{"compound": "Cd2Hg2SSeTe2", "space_group": "Amm2", "method": "Stillinger-Weber (force field)", "incompressibility [GPa]": 48}
{"compound": "Sr4Br3Cl5", "space_group": "Pm", "method": "PET-OMAD-S+D3(BJ) (machine-learned potential)", "incompressibility [GPa]": 26}
{"compound": "Zn3Al", "space_group": "Pm-3m", "method": "HSE06", "incompressibility [GPa]": 73}
{"compound": "YCuSi", "space_group": "P-62m, #189", "method": "PBEsol", "incompressibility [GPa]": 105}